DFT results

When Pd2Pt9Sb in P4/mmm is calculated with r²SCAN, the plasma frequency is 3.67 eV, the RMS Fermi velocity is 2.47 ×10⁵ m/s, the ρ·λ is 10.6 ×10⁻¹⁶ Ω m², the smallest principal plasma frequency is 2.75 eV, the maximum Drude plasma frequency is 4.05 eV and the ρλ product along the best axis is 9.13 ×10⁻¹⁶ Ω m².

When the palladium gold selenide Pd$_4$AuSe in C2/c, #15 is calculated with r²SCAN, the plasma frequency is 3.70 eV, the RMS Fermi velocity is 3.92 ×10⁵ m/s, the ρ·λ is 15.1 ×10⁻¹⁶ Ω m², the smallest principal plasma frequency is 3.41 eV, the maximum Drude plasma frequency is 4.14 eV and the ρλ product along the best axis is 13.3 ×10⁻¹⁶ Ω m².